Simulation summary

orthorhombic W3BC (#63); r²SCAN; D(EF) with spin-orbit interaction: 0.38 per eV per atom; cohesive energy with SOC: 7.44 eV/atom
monoclinic HfZr2Fe4As4 (#6); r²SCAN; D(EF) with spin-orbit interaction: 0.28 per eV per atom
rhombohedral SrAgAuIn (#160); r²SCAN; D(EF) with spin-orbit interaction: 0.44 per eV per atom
cubic SrCaInSn (#216); r²SCAN; D(EF) with spin-orbit interaction: 0.58 per eV per atom
HfNbCu2Si4 (P4mm); r²SCAN; D(EF) with spin-orbit interaction: 0.17 per eV per atom; cohesive energy with SOC: 5.31 eV/atom
rhombohedral Ta2V3Al (#166); r²SCAN; D(EF) with spin-orbit interaction: 0.96 per eV per atom; cohesive energy with SOC: 5.59 eV/atom
Ta2Pt (Fmmm); r²SCAN; D(EF) with spin-orbit interaction: 0.88 per eV per atom; cohesive energy with SOC: 7.19 eV/atom
Ti5Re4Rh (P4/mmm); r²SCAN; D(EF) with spin-orbit interaction: 0.51 per eV per atom
Sr2Rh4Sn3Sb (P-4m2); r²SCAN; D(EF) with spin-orbit interaction: 0.50 per eV per atom
orthorhombic TaNb5Ru6 (#71); r²SCAN; D(EF) with spin-orbit interaction: 0.63 per eV per atom; cohesive energy with SOC: 6.66 eV/atom
Ag3Bi4S8 (C2/m); r²SCAN; D(EF) with spin-orbit interaction: 0.35 per eV per atom
tetragonal Y2MgAu2 (#127); r²SCAN; D(EF) with spin-orbit interaction: 0.79 per eV per atom
trigonal K3NiNp2O9 (#164); r2SCAN+U; D(EF) with spin-orbit interaction: 0.74 per eV per atom
tetragonal RhCuSn4 (#141); r²SCAN; D(EF) with spin-orbit interaction: 0.34 per eV per atom
ScAu2Zn4 (P42/mnm); r²SCAN; D(EF) with spin-orbit interaction: 0.33 per eV per atom
orthorhombic CePu2H8 (#71); r²SCAN; D(EF) with spin-orbit interaction: 0.47 per eV per atom